Computed values

When the zinc tin nitride ZnSnN2 (space group Pmn21) is calculated with r2SCAN, the calculated bandgap energy is 0.00 eV.

When the molybdenum iron boride MoFe2B4 (space group Immm) is calculated with LAK, the calculated bandgap energy is 0.00 eV.